Calculated properties

Calculations on a surface Ta atom (bonded to 5 N; 0.7 Å below the surface's top heavy atom; one of 16 alike) of clean (100) facet of the cubic polymorph of TaN (distorted structure) with RPBE ΔSCF on r2SCAN+rVV10 geometries (remark: its lab check passed, but had no case like this; the thin slab distorts; the surface is metastable, as it has a lower form; the slab is probably too thin, so it may be 0.4 eV off; its calibration, in a metal, may not carry over) yield a core-level Ta 4f7/2 binding energy (from the Fermi level, calibrated to one measured line) of 23.68 eV.
Calculations on a Ta atom (bonded to 5 N) of intact adsorbed Ta(NMe2)5 on clean Si(100)-p(2×2) with buckled dimers (θ = 0.85 nm⁻²) with r2SCAN ΔSCF on r2SCAN+rVV10 geometries (remark: its lab check passed, but had no case like this; partly dissociated, with a bond stretched by over 18%; its calibration, in a metal, may not carry over; at best metastable, as a reacted form is lower; less sure, as electrons probably drifted into a level that the hole pulls down; less sure for a transition metal in a compound) yield a core-level Ta 4f7/2 binding energy (from the vacuum level of the adsorbate-free surface, calibrated to one measured line) of 30.80 eV.
Calculations on a surface Ta atom (bonded to 10 Ta, and to 2 O and C of the adsorbate; level with the adsorbate-free surface's top heavy atom) beside reacted acetic acid (split into C2H3O (on Ta) and OH (on Ta)) on clean Ta(110) surface (θ = 0.81 nm⁻²) with RPBE ΔSCF on r2SCAN+rVV10 geometries (remark: other products may be lower) yield a core-level Ta 4f7/2 binding energy (from the Fermi level, calibrated to one measured line) of 22.33 eV and a core-level Ta 4f7/2 binding-energy shift (relative to the substrate's own line) of 0.76 eV.
Calculations on a Ta atom (bonded to 5 Cl, and to 2 Mo of the surface) of intact adsorbed TaCl5 on bare Mo(110) (coverage 0.89 per nm²) with RPBE ΔSCF on r2SCAN+rVV10 geometries (remark: its lab check passed, but had no case like this; its calibration, in a metal, may not carry over; at best metastable, as a reacted form is lower; less sure for a transition metal in a compound) yield a core-level Ta 4f7/2 binding energy (from the Fermi level, calibrated to one measured line) of 23.51 eV.
With r2SCAN ΔSCF on r2SCAN+rVV10 geometries, we obtain for a Ta atom (in Cl3H3HfO4Ta; bonded to 4 O, and to O of the surface) of the adsorbed product of the step Ta-O-H* + HfCl4 → Ta-O-HfCl3* + HCl (earlier: TaCl5 binds at O-H and loses Cl as HCl, then H2O replaces the grafted group's Cl with OH, releasing HCl (four times)) on (101) face of alpha-cristobalite SiO2 carrying 4.9 hydroxyls per square nanometre as single silanols (θ = 0.61 nm⁻²) (remark: its lab check passed, but had no case like this; its calibration, in a metal, may not carry over; the product may have lower forms; less sure for a transition metal in a compound) a core-level Ta 4f7/2 binding energy (from the vacuum level of the adsorbate-free surface, calibrated to one measured line) of 32.67 eV.
Calculations on a Ta atom (bonded to 5 Cl, and to O of the surface) of intact adsorbed TaCl5 on a-Al2O3 with F coverage of 7.2 nm⁻² (θ = 0.90 nm⁻²) with PBEsol ΔSCF on r2SCAN+rVV10 geometries (remark: its lab check passed, but had no case like this; one small patch, and a learned potential made the glass; the surface is metastable, as it has a lower form; its calibration, in a metal, may not carry over; a bond of the surface opens; less sure for a transition metal in a compound) yield a core-level Ta 4f7/2 binding energy (from the vacuum level of the adsorbate-free surface, calibrated to one measured line) of 32.65 eV.
Calculations on a Ta atom (in Cl4Ta; bonded to 4 Cl, and to 2 Ru of the surface) of the adsorbed product of the step TaCl5 → TaCl4* + Cl* on clean Ru(0001) surface (θ = 0.99 nm⁻²) with PBEsol ΔSCF on r2SCAN+rVV10 geometries (remark: its lab check passed, but had no case like this; its calibration, in a metal, may not carry over; the product may have lower forms; less sure for a transition metal in a compound) yield a core-level Ta 4f7/2 binding energy (from the Fermi level, calibrated to one measured line) of 23.87 eV.